First-principles data

Within M06-SX, Mn2CaO5 [Pmmn] is found to have a net magnetic moment of 0.0 μB/atom. Mn4N [Pm-3m] was studied in DFT (LDA), where its net magnetic moment equals 0.3 μB/atom. As measured, it has a saturation moment per atom of 0.2 μB (0 K). Within vdW-DF-C09, Co5Ir [P-62m] (+2.4% shear strain between [1-100] and [0001]) is found to have a net magnetic moment of 1.3 μB/atom. Within PBEsol+U+SOC, RbDySe2 [R-3m] is found to have a net magnetic moment of 1.2 μB/atom. Within DFT (r2SCAN), RbAgRuCl6 [P312] (on the lattice of KAgRuCl6) is found to have a net magnetic moment of 0.2 μB/atom. NiCo3 [P-6m2] (at 8 GPa) was studied in DFT (r2SCAN), where its net magnetic moment equals 1.5 μB/atom. Within DFT (PBEsol), Ni4Co15Fe [P4/mmm] (at 2.5 GPa) is found to have a net magnetic moment of 1.5 μB/atom. Within DFT (PBEsol), Fe13Ga3 [Amm2] (at 5 GPa) is found to have a net magnetic moment of 1.7 μB/atom. Au2Pd2AgNi [P3m1] (on the lattice of NiAgPd2In2) was studied in DFT (PBEsol), where its net magnetic moment equals 0.1 μB/atom. PbCr2O5 [P21/m] was studied in hybrid DFT (HSE06) (remark: not the ground state), where its net magnetic moment equals 0.0 μB/atom. Within DFT (PBEsol), Fe9O10 [P-1] (remark: not the ground state) is found to have a net magnetic moment of 2.0 μB/atom. CrCo2S4 [I-42m] was studied in rev-vdW-DF2, where its net magnetic moment equals 0.2 μB/atom. Cu2MoI6 [R-3] was studied in r2SCAN+rVV10, where its net magnetic moment equals 0.2 μB/atom. FeLuNO [P4/mmm] was studied in DFT (r2SCAN), where its net magnetic moment equals 1.0 μB/atom. Pb4Fe3O8Cl [P4/mmm] (at 3 GPa) was studied in hybrid DFT (HSE06), where its net magnetic moment equals 0.9 μB/atom. Within r2SCAN+rVV10, FeRuBa2O6 [Fm-3m] is found to have a net magnetic moment of 0.8 μB/atom.